When GaN(10-10), with one F on each top Ga and one H on each top N, after adsorbing 1.0 HF per nm² (0.99 nm² cell) is calculated with rev-vdW-DF2//r²SCAN+rVV10, the vacuum-level shift ΔE_vac from the unmodified surface, with the slab-interior potential as reference is 0.06 eV.
We ran HSE06//r²SCAN+rVV10 on initially bare rutile GeO2(110), after replacing 2.8 O per nm² by S (1.07 nm² cell) (remark: sensitive to the slab's thickness) and found that its vacuum-level shift ΔE_vac from the unmodified surface, with the slab-interior potential as reference is -0.06 eV.
When Ge(100)-(2×1), with one OH and one H on each dimer, and every OH on the same side of the row, after replacing 0.8 OH per nm² by Cl (1.28 nm² cell) is calculated with RPBE//r²SCAN+rVV10 (remark: r2SCAN+rVV10 missed its lab check on level shifts), the vacuum-level shift ΔE_vac from the unmodified surface, with the slab-interior potential as reference is 0.29 eV.
When initially bare α-Al2O3(1-102), after replacing 4.1 O per nm² by 2 Br each (1.22 nm² cell) is calculated with HSE06//r²SCAN+rVV10 (remark: a rebuilt layer, which a real surface needn't reach), the vacuum-level shift ΔE_vac from the unmodified surface, with the slab-interior potential as reference is 1.72 eV.
We ran HSE06//r²SCAN+rVV10 on fluorinated anatase-phase TiO2(101) with 5.2 and 5.2 nm⁻² of terminal and bridging F respectively, after replacing 3.4 nm⁻² O by 2 F each (in-plane supercell area: 1.16 nm2) (remark: a rebuilt layer, which a real surface needn't reach) and found that its vacuum-level shift ΔE_vac from the unmodified surface, with the slab-interior potential as reference is 0.09 eV.
We ran RPBE//r²SCAN+rVV10 on a rearranged form of amorphous SiO2 with OH, after adsorbing 0.7 HCl per nm² (1.45 nm² cell) (remark: a rebuilt layer, which a real surface needn't reach; one patch of a glass that a learned potential made) and found that its vacuum-level shift ΔE_vac from the unmodified surface, with the slab-interior potential as reference is 0.34 eV.
We ran rev-vdW-DF2//r²SCAN+rVV10 on I/InP(110) with 8.2 I atoms nm⁻² adsorbed on the originally clean surface (in-plane supercell area: 1.47 nm2) (remark: a rebuilt layer, which a real surface needn't reach; r2SCAN+rVV10 missed its lab check on level shifts) and found that its vacuum-level shift ΔE_vac from the unmodified surface, with the slab-interior potential as reference is 1.44 eV.
We ran r²SCAN+rVV10 on a rearranged form of bare β-Si3N4(0001), after adsorbing 12.0 Cl per nm² (1.50 nm² cell) (remark: a rebuilt layer, which a real surface needn't reach) and found that its vacuum-level shift ΔE_vac from the unmodified surface, with the slab-interior potential as reference is 0.52 eV.
When initially bare GaAs(110), after adsorbing 4.4 HCl per nm² (1.35 nm² cell) is calculated with RPBE//r²SCAN+rVV10 (remark: r2SCAN+rVV10 missed its lab check on level shifts), the vacuum-level shift ΔE_vac from the unmodified surface, with the slab-interior potential as reference is 1.09 eV.